| Crystal | Symmetry | Case | Method | Calculated energy band gap [eV] |
|---|---|---|---|---|
| TaCu3S3Te | R3m | - | hybrid DFT (HSE06) | 2.5 |
| Fe7Ge | Fm-3m | - | hybrid DFT (HSE06) | 0.0 |
| Ti2Se3 | P21/m | - | PBEsol+DMFT | 0.0 |
| TaZrN2 | Pmma | with the lattice vectors of TaNbN2 | DFT (r2SCAN) | 0.0 |